formula; space group; case; method; remark; result; experiment
CsCl-type MnPd; -; +3.6% shear strain between [110] and [001]; rVV10; not the ground state; "electronic DOS in a window of about ±0.2 eV centered on the Fermi energy 0.604 states/eV per atom; electron spin polarization in an energy window around EF -55.19 %; largest local magnetic moment (spin contribution) 3.891 μB; total energy per atom referenced to zero strain 4.974 meV per atom; τ 2.818 GPa"; unstrained MnPd (CuAuI type, P4/mmm): ordered moment = 4.4 μB (for Mn, 298 K, neutron diffraction)
Nb3Rh2Pt; P4/mmm, #123; -; HSE06 hybrid DFT; -; electronic DOS in a window of about ±0.2 eV centered on the Fermi energy 0.658 states/eV per atom; -
BaAu3Si; I4mm; -; r2SCAN meta-GGA; -; "electronic DOS in a window of about ±0.2 eV centered on the Fermi energy 0.418 states/eV per atom; Drude ħω_p (rms average over x, y and z) 3.966 eV; in-plane Drude plasma frequency 3.874 eV; ħω_p,c 4.142 eV; direction-averaged ρλ 18.74 10⁻¹⁶ Ω m²; ρλ perpendicular to the c-axis 19.58 10⁻¹⁶ Ω m²"; -
Fe2Ni3Au; P4/mmm; -; WC; -; "electronic DOS in a window of about ±0.2 eV centered on the Fermi energy 0.814 states/eV per atom; electron spin polarization in an energy window around EF -58.21 %; largest local magnetic moment (spin contribution) 2.645 μB"; -